HSE12s+SOC run on ZrNiAgAl (P3̄m1) finished: calculated band gap = 0.00 eV
SCAN+rVV10 run on MnCu₄In (F4̄3m), +1% [110] uniaxial strain finished: calculated band gap = 0.00 eV
HISS run on NbWRu6Si4 (I4/mmm), at 6 GPa finished: calculated band gap = 0.00 eV
HSE06 run on SrGe₂Se₃ (P3̄m1) finished: calculated band gap = 1.33 eV
HSE06 run on Na2ZrO3 (C2/c) finished: calculated band gap = 5.35 eV
LDA+SOC run on KSrPdAg (Amm2) finished: calculated band gap = 0.00 eV
PBEsol run on InB₃N₄ (Pm) (remark: doubtful: the gap is so narrow that the bands may be crossed or inverted) finished: calculated band gap = 0.05 eV
HSE06 run on LaAgO₃ (Ama2) finished: calculated band gap = 2.84 eV
r2SCAN0 run on CsMg₂Cl₅ (C2) finished: calculated band gap = 7.33 eV
r2SCAN run on Mo₂PtB₂ (Immm), in the Mo₂CoB₂ lattice finished: calculated band gap = 0.00 eV
PBEsol run on CdGeP₂ (P4̄m2) finished: calculated band gap = 0.00 eV [experimental value: CdGeP2 (I-42d): band gap 1.8 eV]
HSE06 run on L12 TiPd₃ finished: calculated band gap = 0.00 eV
revM11 run on Mg₂CdO₃ (P3̄m1) finished: calculated band gap = 9.44 eV
HSEsol run on CsBaCO₃F (P6̄m2) finished: calculated band gap = 5.81 eV
HSE06+D3(BJ) run on TiNBr (R3̄m) finished: calculated band gap = 1.37 eV
HSE06 run on Pb₃Hg₂ZnS₆ (P3m1) finished: calculated band gap = 1.28 eV
HISS run on VRu2 (Immm), on the lattice of VNi2 finished: calculated band gap = 0.00 eV
HSE06 run on Al5P3Se3 (Pmm2) finished: calculated band gap = 1.66 eV
HSE06 run on MgF₂ (Pa3̄) finished: calculated band gap = 9.44 eV [experimental value: MgF2 (P42/mnm): band gap 12.0 eV]
HSE06 run on V₂Al (I4/mmm) finished: calculated band gap = 0.00 eV
PBEsol run on Cd₄Zn₂Se₅Te (P3m1) finished: calculated band gap = 0.00 eV
r2SCAN run on MgZrRu₄ (F4̄3m), under biaxial strain of +3% in the (001) plane finished: calculated band gap = 0.00 eV
HSE06 run on LaYPtRh (Amm2) finished: calculated band gap = 0.00 eV
HISS run on Ti3TaRu4 (P4/mmm) finished: calculated band gap = 0.00 eV